DFT results

reaction Rh(hfac)(CO)2(g) + 9/2 HCHO(g) → Rh(s) + 3/2 C2H2(g) + 17/2 CO(g) + 1/2 H2(g) + 6 HF(g), hfac: hexafluoroacetylacetonate
functional: RPBE//rev-vdW-DF2
remark: this method missed its lab check, putting depositions too far uphill
reaction energy (electronic): 3.71 eV
free energy change of the reaction at 200 °C, 1 bar of each gas: -4.88 eV
free energy change of the reaction at 300 °C, 1 bar of each gas: -6.52 eV
free energy change of the reaction at 400 °C, 1 bar of each gas: -8.16 eV